Calculated properties

r2SCAN+rVV10 run on amorphous Si28B6P4O75 (BPSG, 3 B : 2 P : 14 Si), reaction P=O + HCl → P(Cl)-OH of one molecule with one P=O bond, at one 1.45 Å bond picked as typical, with the attacked P bonded to O at 1.45, O at 1.57, O at 1.57 and O at 1.58 Å, and the double bond's O to 1 P, in the product (remark: the glass is a bond-switching model) finished: partial charge of the attacked phosphorus from Bader analysis = 3.56 e, AIM charge on the O of the double bond = -1.40 e, Bader effective charge of the Cl atom originating from the molecule = -0.55 e, AIM charge on the hydrogen atom being transferred = 0.66 e